DFT results

Within BEEF-vdW + harmonic transition-state theory on rescaled rev-vdW-DF2 geometries and vibrations, inward hopping of F atoms at the stepped (211) facet of Rh (5.6 fluorine adatoms per square nanometer (4 per cell), all left on the surface but the most weakly bound, which moves from its best surface site to its best buried site no deeper than 2.15 Å) (remark: not checked against measurements; the saddle leads to a state with a displaced host atom) is found to have a decadic logarithm of the 200 °C rate coefficient in s⁻¹ of -32.0, a decadic logarithm of the 300 °C rate coefficient in s⁻¹ of -24.2 and a decadic logarithm of the 400 °C rate coefficient in s⁻¹ of -18.8.
Within RPBE + harmonic transition-state theory on rescaled rev-vdW-DF2 geometries and vibrations, outward diffusion of F at the Si/Ti-terminated C54-TiSi2(131) surface (axes a < b < c, the most weakly bound atom of an adsorbed layer of 9.5 F atoms/nm² (7 per cell), with the others left on the surface, from its most stable site up to 2.15 Å deep to that on the surface) (remark: not checked against measurements; metastable, as a structure with a displaced host atom lies over 1 eV lower; rough, as the saddle is mainly a motion of other atoms; the saddle leads to a state with another adatom moved) is found to have a decadic logarithm of the 200 °C rate coefficient in s⁻¹ of 12.9, a decadic logarithm of the 300 °C rate coefficient in s⁻¹ of 12.9 and a decadic logarithm of the 400 °C rate coefficient in s⁻¹ of 12.9.
Within RPBE + harmonic transition-state theory on rescaled rev-vdW-DF2 geometries and vibrations, B diffusion away from the bulk at the Si-terminated NbSi2(10-12) surface (1.0 × 10¹⁴ B atoms/cm², migration from the most favorable site 2.15–4.3 Å deep to the most favorable one no deeper than 2.15 Å) (remark: not checked against measurements; the saddle leads to a state with a displaced host atom) is found to have a decadic logarithm of the 200 °C rate coefficient in s⁻¹ of -0.1, a decadic logarithm of the 300 °C rate coefficient in s⁻¹ of 2.3 and a decadic logarithm of the 400 °C rate coefficient in s⁻¹ of 3.9.
Within BEEF-vdW + harmonic transition-state theory on rescaled rev-vdW-DF2 geometries and vibrations, inward F diffusion at the ε-TaN(10-11) surface with N termination (4.8 fluorine adatoms per square nanometer (4 per cell), all left on the surface but the most weakly bound, which moves from its best surface site to its best buried site no deeper than 2.15 Å) (remark: not checked against measurements; the saddle leads to a state with a displaced host atom) is found to have a decadic logarithm of the 200 °C rate coefficient in s⁻¹ of -32.7, a decadic logarithm of the 300 °C rate coefficient in s⁻¹ of -24.7 and a decadic logarithm of the 400 °C rate coefficient in s⁻¹ of -19.1.
The reaction Si-CH3 + HBr → Si-Br + CH4 of one molecule with one Si-CH3 bond in OSG (SiCOH) with one methyl group per Si atom (modeled as Si22C22O33H66) (d(Si–C) = 1.84 Å for a single typical bond, Si–O = 1.63, 1.63, 1.63 Å and Si–C = 1.84 Å at the attacked Si, leaving C bound to 3 H and 1 Si at 111°, 111°, 111° to the bond) was studied in transition-state theory on r2SCAN+rVV10 (remark: not checked against measurements; the glass is a bond-switching model; may be several orders of magnitude too high; no tunnelling or back reaction), where its log₁₀ k (k in s⁻¹, from the reactant complex, 25 °C) equals -16.8 and its common logarithm of the rate per bond in s⁻¹ at sorption equilibrium with 1 bar of gas at 25 °C equals -22.7.
outward diffusion of H at the TiN(100) surface (H areal density 1.4 nm⁻², initial state: most stable site 2.15–4.3 Å deep, final state: most stable subsurface site ≤ 2.15 Å deep, no tunneling) was studied in RPBE + harmonic transition-state theory on rescaled rev-vdW-DF2 geometries and vibrations (remark: not checked against measurements), where its decadic logarithm of the 200 °C rate coefficient in s⁻¹ equals 5.9, its decadic logarithm of the 300 °C rate coefficient in s⁻¹ equals 7.2 and its decadic logarithm of the 400 °C rate coefficient in s⁻¹ equals 8.1.
Within rev-vdW-DF2 + harmonic transition-state theory, O diffusion toward the bulk at the Cu(100) surface (5.1 oxygen adatoms per square nanometer (3 per cell), all left on the surface but the most weakly bound, which moves from its best surface site to its best buried site no deeper than 2.15 Å) (remark: not checked against measurements) is found to have a decadic logarithm of the 200 °C rate coefficient in s⁻¹ of -3.9, a decadic logarithm of the 300 °C rate coefficient in s⁻¹ of -0.9 and a decadic logarithm of the 400 °C rate coefficient in s⁻¹ of 1.1.
inward migration of fluorine at the Si/Ti-terminated (0001) surface of Ti5Si3 (initial state: most stable subsurface site down to 2.15 Å, final state: most stable site 2.15–4.3 Å deep, moving atom: the most weakly adsorbed of 2 F per cell (4.2 nm⁻²), others remain adsorbed) was studied in r2SCAN+rVV10 + harmonic transition-state theory on rescaled rev-vdW-DF2 geometries and vibrations (remark: not checked against measurements; the slab may have a lower magnetic state; run without spin, though it may be magnetic), where its decadic logarithm of the 200 °C rate coefficient in s⁻¹ equals -6.6, its decadic logarithm of the 300 °C rate coefficient in s⁻¹ equals -3.2 and its decadic logarithm of the 400 °C rate coefficient in s⁻¹ equals -0.9.